{"compound": "trigonal WMo2S2Te4", "space_group": "P3m1", "method": "r2SCAN+D3(BJ)", "V/N [Å^3/atom]": 23.3}